Within r2SCAN+SOC, Cl6LuRb3 (No. 148) is found to have a valence spin splitting of 0.00 meV, a valence spin splitting coefficient α of 0.00 eV Å, a conduction spin splitting of 0.00 meV and a conduction spin splitting coefficient α of 0.00 eV Å. O24Os4Sr11 (No. 15) was studied in r²SCAN, where its energy above hull equals 0.0 meV/atom, its cohesive energy equals 5.49 eV/atom, its density equals 6.39 g/cm³ and its formation energy with spin-orbit coupling equals -2.404 eV/atom. ScVPt6 (P4/mmm) was studied in r²SCAN, where its log moment slope with log volume equals 1.66 and its hydrostatic bulk modulus equals 236 GPa. La2NiO6Os (No. 148) was studied in r2SCAN+U, where its site moments (Ni) equals 1.67 μB, its site moments (Os) equals -0.94 μB and its site moments (O) equals -0.04 μB. HfMn3Nb2 (No. 123) was studied in r²SCAN, where its calculated band gap with spin-orbit coupling equals 0.00 eV. In5LaRh (No. 123) was studied in r²SCAN, where its energy of formation equals -0.6 eV/atom. As4HfNi4Zr2 (No. 6) was studied in r²SCAN, where its mean Bader charge (Hf) equals 1.69 e, its mean Bader charge (Zr) equals 1.58 e, its mean Bader charge (Ni) equals -0.21 e and its mean Bader charge (As) equals -1.00 e. Within r2SCAN+rVV10 shifted to the HSE06 gap, Hf2K2S5 (No. 15) is found to have an onset of direct absorption at 1 per μm of 3.39 eV, a calculated onset above band gap of 0.32 eV, an onset of direct absorption at 10 per μm of 3.50 eV, a direct absorption at 589 nm of 0.00 per μm and an efficiency of an ideal solar cell 0.5 μm thick by direct absorption of 1.6 %.